diffusion of the Ti self-interstitial along the (113) twin boundary in C54 TiSi2 (taking a as the shortest and c as the longest cell axis) was studied in r2SCAN (remark: not checked against measurements), where its segregation energy referenced to the identical defect in bulk TiSi₂ (negative values favor segregation) equals -3.15 eV.